DFT results

Within r2SCAN+rVV10, the band of the rock of NH2 bonded to Si (3 modes per cell) at the reacting site before the step N-H* + Mo(NtBu)2(NMe2)2 → N-Mo(NtBu)2(NMe2)* + HNMe2 on β-phase Si3N4 (0001) surface with areal densities of 6.0 NH2/nm² and 6.0 NH/nm² (1.5 nm² cell) (remark: not checked against measurements) is found to have an out-of-plane IR intensity per cell of 4.3 km/mol.
Within DFT-PBEsol, the band of the torsion of OH bonded to Si (one mode per cell) at the reacting site after the step O-H* + SiMe3(OEt) → O-SiMe2(OEt)* + CH4 on α-cristobalite SiO2(101) surface with 4.9 single silanol groups per nm² (1.6 nm² cell) (remark: not checked against measurements; the product may have lower forms; less sure, as it couples to atoms that were held; rough, from few k-points) is found to have an IR intensity per cell summed over both in-plane directions of 120 km/mol.
Within DFT-PBEsol, the band of the symmetric N-H stretch of NH2 bonded to Si (the lower in wavenumber of 2 such; one mode per cell) at the reacting site after the step N-H* + MoO2Cl2 → N-MoO2Cl* + HCl on fully passivated Si(100)-2×1 with one NH2 on each dimer atom along one side of the row and one H on each along the other (1.2 nm² cell) (remark: not checked against measurements; the product may have lower forms) is found to have an out-of-plane IR intensity per cell of 2.6 km/mol.